Within HSE06 hybrid DFT, a nanosheet of Zn<sub>2</sub>PI is found to have a calculated band gap E<sub>g</sub> of 2.1 eV.

Within revPBE, TiAl in P-6m2 (1 + 1 superlattice) is found to have a direction-averaged Drude plasma frequency of 4.686 eV, an intraband plasma energy for polarisation parallel to the basal plane of 5.144 eV, a c-axis unscreened plasma energy of 3.599 eV, a mean ρ<sub>0</sub> × λ over crystal directions of 7.813 10⁻¹⁶ Ω m², a resistivity–mean free path product in the basal plane of 6.634 10⁻¹⁶ Ω m² and a c-axis resistivity scaling figure of merit (ρ<sub>0λ</sub>) of 12.12 10⁻¹⁶ Ω m².

trigonal MoVS<sub>2</sub>Se<sub>2</sub> in P3m1 was studied in LAK, where its density of states within about 0.4 eV of the Fermi energy equals 0.145 states/eV per atom, its near-E<sub>F</sub> spin polarization equals -31.57 % and its maximum atom-resolved spin moment equals 1.036 μ_B.

orthorhombic Mn<sub>2</sub>Pt<sub>3</sub>Ni<sub>3</sub> in Pmmm was studied in revPBE, where its density of states within about 0.4 eV of the Fermi energy equals 0.884 states/eV per atom, its near-E<sub>F</sub> spin polarization equals 12.19 % and its maximum atom-resolved spin moment equals 3.540 μ_B.

GaAlN2 in Pmn21 was studied in DFT (PBE), where its volume per atom equals 11 Å³ per atom.

trigonal ordered Sn<sub>0.125</sub>Ge<sub>0.125</sub>Si<sub>0.75</sub> in P3m1 (1 + 1 superlattice) was studied in DFT (PBEsol), where its theoretical density equals 3.412 g/cm3, its avg. NN distance r<sub>NN</sub> equals 2.391 Å, its cell parameter a equals 3.935 Å, its unit cell dimension c equals 13.06 Å, its average distance from Sn to its 4 nearest neighbors equals 2.526 Å and its average distance from Ge to its 4 nearest neighbors equals 2.411 Å.

tetragonal ordered ZrGe<sub>0.5</sub>Si<sub>0.5</sub>S in P-4m2 was studied in r2SCAN meta-GGA (remark: doubtful: it includes the strain energy of another functional's geometry), where its heat of formation equals -1.3 eV/atom.

Within PET-OMAD-S (machine-learned potential), MnP-type PdSi is found to have a heat of formation of -0.6 eV/atom. Measurements on it find a formation enthalpy of -57.7 kJ/mol (298 K).

A nanosheet of VSSe (two layers, turned 180°, Se over V) was studied in DFT-LDA, where its net magnetization equals 0.0 μ_B/atom.

Within DFT (PBEsol), hexagonal WAl<sub>5</sub> in P6<sub>3</sub>22 is found to have a density of states within about 0.4 eV of the Fermi energy of 0.175 states/eV per atom.

A nanosheet of ScBiSe<sub>2</sub>Te (two layers, parallel, Te over a deeper Se) was studied in r2SCAN meta-GGA (remark: doubtful), where its ionization potential equals 6.5 eV.

A sheet of InGaS2 (two layers, turned 180°, S over S) was studied in HSE06 hybrid DFT, where its calculated minimum direct band gap equals 2.634 eV.

A nanosheet of GeBrI was studied in DFT (PBE) (remark: doubtful), where its electron affinity χ equals 4.1 eV.

monoclinic ordered KBr<sub>0.25</sub>Cl<sub>0.25</sub>I<sub>0.5</sub> in Cm (1 + 1 superlattice) was studied in DFT-LDA, where its harmonic average of the effective mass of holes over crystal directions equals 0.977 m₀.

Within SCAN, a sheet of NbS2 (two layers, turned 180°, S over S) is found to have a WF of 5.5 eV.

Within WC, CdMg3Se2S2 in Cm (1 + 1 superlattice) is found to have a volume per atom of 25 Å³ per atom.